Simulation summary

compound & symmetry & theory & remark & mixing energy relative to Sr and Pb in the Fm-3m structure [meV per atom] \\
\hline
PbSr & P4/mmm & LDA (VWN) & doubtful: it includes the strain energy of another functional's geometry & -627.3 \\